Calculated properties

| Crystal | Case | Functional | Remark | Indium-115 quadrupolar coupling C_Q [MHz] |
|---|---|---|---|---|
| amorphous InGaZnO4 | In atom (bonded to 6 O; to 5 O without the defect; 3.73 Å from the defect) at interstitial H (charge +1; as a hydroxyl; nearest metals Ga at 2.4 Å, Zn at 2.4 Å, Zn at 2.5 Å, Zn at 2.8 Å and Ga at 2.9 Å) | HSE06 on r²SCAN geometries | such values missed their lab check, which had only other elements; a learned potential made the glass | 336 |